## bare Cu(111), ordered monolayer of the carboxylic acid C7HF5O2 (R-COOH → RCOO* + ½ H2, R = pentafluorophenyl), 2.6 molecules per nm², 1 per cell
optB88-vdW on rev-vdW-DF2 geometries results
remark: not checked against measurements
reaction energy per molecule (from the uncoated surface and the gas, negative if favourable): -1.05 eV

## clean TiN(100) surface, ordered monolayer of the alkyne C10H18 (R-C≡CH → RCC* + ½ H2, R = octyl), 3.74 molecules per nm², 1 per cell
BEEF-vdW on rev-vdW-DF2 geometries results
remark: not checked against measurements
reaction energy per molecule (from the uncoated surface and the gas, negative if favourable): -0.78 eV
work function of the uncoated surface: 3.15 eV

## bare (110)-oriented molybdenum surface, ordered monolayer of the thiol C11H24OS (R-SH → RS* + ½ H2, R = 11-hydroxyundecyl), 4.09 molecules per nm², 2 per cell
BEEF-vdW on rev-vdW-DF2 geometries results
remark: not checked against measurements
reaction energy per molecule (from the uncoated surface and the gas, negative if favourable): -2.93 eV
work function of the uncoated surface: 4.80 eV

## bare (0001)-oriented ruthenium surface, ordered monolayer of the thiol C11H25NS (R-SH → RS* + ½ H2, R = 11-aminoundecyl), 3.97 molecules per nm², 1 per cell
r2SCAN+rVV10 on rev-vdW-DF2 geometries results
remark: not checked against measurements
reaction energy per molecule (from the uncoated surface and the gas, negative if favourable): -3.34 eV
work function of the uncoated surface: 5.17 eV

## bare monoclinic ZrO<sub>2</sub>(-111) substrate, ordered monolayer of the thiol C2H6S (R-SH → RS* + H*, R = ethyl, H* on a surface anion), 2.25 molecules per nm², 1 per cell
rev-vdW-DF2 results
remark: not checked against measurements
reaction energy per molecule (from the uncoated surface and the gas, negative if favourable): -1.53 eV
reaction energy per area (from the uncoated surface and the gas, negative if favourable): -3.4 eV/nm²

## bare monoclinic HfO<sub>2</sub>(001) substrate, ordered monolayer of the phosphonic acid C18H39O3P (R-PO(OH)2 → RPO3H* + H*, R = octadecyl, H* on a surface anion), 2.53 molecules per nm², 2 per cell
BEEF-vdW on rev-vdW-DF2 geometries results
remark: not checked against measurements; protons moved, so the layer isn't quite the equation's product; includes a rearrangement of the surface
reaction energy per molecule (from the uncoated surface and the gas, negative if favourable): -3.89 eV

## bare Cu2O(111), ordered monolayer of the thiol C11H24S (R-SH → RS* + H*, R = undecyl, H* on a surface anion), 4.84 molecules per nm², 3 per cell
r2SCAN+rVV10 on rev-vdW-DF2 geometries results
remark: not checked against measurements; a non-stoichiometric surface may be more stable; the molecules pull a cation off the surface, and may etch it
reaction energy per molecule (from the uncoated surface and the gas, negative if favourable): -2.66 eV

## bare (110)-oriented tungsten surface, ordered monolayer of the sulfonic acid C10H5F17O3S (R-SO3H → RSO3* + ½ H2, R = 1H,1H,2H,2H-perfluorodecyl), 2.83 molecules per nm², 1 per cell
rev-vdW-DF2 results
remark: not checked against measurements
reaction energy per molecule (from the uncoated surface and the gas, negative if favourable): -3.03 eV
reaction energy per area (from the uncoated surface and the gas, negative if favourable): -8.6 eV/nm²
work function of the uncoated surface: 5.08 eV

## bare (110)-oriented tantalum surface, ordered monolayer of the phosphonic acid C8H19O3P (R-PO(OH)2 → RPO3H* + ½ H2, R = octyl), 4.35 molecules per nm², 1 per cell
r2SCAN+rVV10 on rev-vdW-DF2 geometries results
remark: not checked against measurements
reaction energy per molecule (from the uncoated surface and the gas, negative if favourable): -3.87 eV
work function of the uncoated surface: 5.01 eV

## pristine (0001) face of the α polymorph of Al<sub>2</sub>O<sub>3</sub>, ordered monolayer of the carboxylic acid C13H10O2 (R-COOH → RCOO* + H*, R = biphenyl-4-yl, H* on a surface anion), 2.56 molecules per nm², 1 per cell
r2SCAN+rVV10 on rev-vdW-DF2 geometries results
remark: not checked against measurements
reaction energy per molecule (from the uncoated surface and the gas, negative if favourable): -2.84 eV

## bare (101) surface of anatase TiO<sub>2</sub>, ordered monolayer of the sulfonic acid C12H26O3S (R-SO3H → RSO3* + H*, R = dodecyl, H* on a surface anion), 3.45 molecules per nm², 2 per cell
optB88-vdW on rev-vdW-DF2 geometries results
remark: not checked against measurements
reaction energy per molecule (from the uncoated surface and the gas, negative if favourable): -3.17 eV

## α-quartz SiO2(0001) with 9.7 geminal silanols per nm², ordered monolayer of the aminosilane C6H17NSi (O-H* + R-SiMe2(NMe2) → O-SiMe2R* + HNMe2, R = ethyl), 2.44 molecules per nm², 2 per cell
r2SCAN+rVV10 on rev-vdW-DF2 geometries results
remark: not checked against measurements
reaction energy per molecule (from the uncoated surface and the gas, negative if favourable): -0.81 eV

## bare (111)-oriented gold surface, ordered monolayer of the thiol C18H38S (R-SH → RS* + ½ H2, R = octadecyl), 4.58 molecules per nm², 1 per cell
rev-vdW-DF2 results
remark: not checked against measurements; without the metal adatoms that real thiolates bind; without the herringbone reconstruction
reaction energy per molecule (from the uncoated surface and the gas, negative if favourable): -2.03 eV
reaction energy per area (from the uncoated surface and the gas, negative if favourable): -9.3 eV/nm²

## bare wurtzite ZnO(10-10), ordered monolayer of the thiol C10H5F17S (R-SH → RS* + H*, R = 1H,1H,2H,2H-perfluorodecyl, H* on a surface anion), 1.99 molecules per nm², 1 per cell
optB88-vdW on rev-vdW-DF2 geometries results
remark: not checked against measurements
reaction energy per molecule (from the uncoated surface and the gas, negative if favourable): -3.10 eV

## bare (0001)-oriented cobalt surface, ordered monolayer of the thiol C11H24S (R-SH → RS* + ½ H2, R = undecyl), 4.76 molecules per nm², 1 per cell
rev-vdW-DF2 results
remark: not checked against measurements
reaction energy per molecule (from the uncoated surface and the gas, negative if favourable): -2.57 eV
reaction energy per area (from the uncoated surface and the gas, negative if favourable): -12.2 eV/nm²
work function of the uncoated surface: 5.22 eV

## bare Rh(111), ordered monolayer of the thiol C4H10S (R-SH → RS* + ½ H2, R = butyl), 4.02 molecules per nm², 1 per cell
optB88-vdW on rev-vdW-DF2 geometries results
remark: not checked against measurements
reaction energy per molecule (from the uncoated surface and the gas, negative if favourable): -2.32 eV

## β-Si<sub>3</sub>N<sub>4</sub>(0001) substrate with 6.0 OH sites/nm² and 6.0 NH sites/nm², ordered monolayer of the aminosilane C8H21NSi (O-H* + R-SiMe2(NMe2) → O-SiMe2R* + HNMe2, R = butyl), 2 molecules per nm², 1 per cell
r2SCAN+rVV10 on rev-vdW-DF2 geometries results
remark: not checked against measurements
reaction energy per molecule (from the uncoated surface and the gas, negative if favourable): -1.13 eV